Crystal; System; Functional; Remark; min. Cu-Cu bond distance [Å]; Longest Cu–Cu bond length [Å]; Surface–adsorbate Cu–Ge bond length [Å]
bare Cu(111); "surface Cu atom (bonded to 9 Cu, and to Ge of the adsorbate; 0.1 Å below the adsorbate-free surface's top heavy atom) beside reacted GeBr4 (split into Br2Ge (on Cu) and 2 × Br (on Cu)), coverage 1.14 per nm²"; r2SCAN+rVV10; other products may be lower; 2.45; 2.52; 2.37